First-principles data

crystal	space group	method	result
Ca2Pd3Bi4	I4/mmm	r2SCAN+rVV10	permittivity at 633 nm (ε1) -6.7; permittivity at 633 nm (ε2) 11
MgHf2Ti3N6	C2/m	r2SCAN meta-GGA	states at Fermi level with spin-orbit coupling 0.27 per eV per atom; cohesive energy with spin-orbit coupling 6.52 eV/atom